Q: What does DFT (LDA) give for the Te_P defect (6-fold site) in triclinic In2PSb [P-1] (1 of 9 replaced)?
A: The density of states within about 0.4 eV of the Fermi level is 0.345 states/eV per atom.

Task: estimate the DFT (r2SCAN) result for the tetragonal Hf3NbCN2(100) surface [I4mm] (thickness t = 9.0 Å).
Answer: mean distance to the nearest neighbour 2.182 Å, distance between the film's outermost nuclei 6.973 Å and shortest distance between two atoms 2.106 Å

Q: What does r2SCAN+D3(BJ) give for Ge substituting for O (site 2 of 2) in Cu4O3 [I41/amd] (8.33% Ge)?
A: The density of states within about 0.4 eV of the Fermi level is 0.199 states/eV per atom, the spin polarisation near the Fermi level is -31.93 %, the net spin moment of the cell is 5.966 μB and the largest spin moment on one atom is 0.621 μB.

Q: What does hybrid DFT (HSE06) give for the hexagonal Ti6CuGa2(10-10) surface [P-62m] (thickness t = 6.3 Å)?
A: The work function is 4.08 eV.

Task: estimate the DFT-PBEsol result for a (100)-oriented film of CoPt2Ni (thickness ≈ 9 Å, indexed as {110} in the underlying tetragonal cell, Ru substituted for the outermost Pt).
Answer: mean distance to the nearest neighbour 2.537 Å, height between the outermost atoms 7.484 Å and distance from a replaced site to the nearest atom of the rest of the film 2.551 Å

Q: What does PBEsol+DMFT give for the (11-20) surface of CoCu2Al [R3m] (5.2 Å film)?
A: The largest lasting moment of a d shell in the paramagnet is 1.074 μB, the largest instantaneous moment of a d shell is 1.624 μB and the mass enhancement of the quasiparticles is 2.420.

Q: What does hybrid DFT (HSE06) give for Fe substituting for Cu in Mg3Y3Cu2Zn [P31m] (1 in 6) (remark: doubtful: it includes the strain energy of another functional's geometry)?
A: The substitution energy is 2.39 eV.

Q: What does DFT-PBEsol give for monoclinic Ti4MnCo [P2/m]?
A: The density of states within about 0.4 eV of the Fermi level is 1.252 states/eV per atom.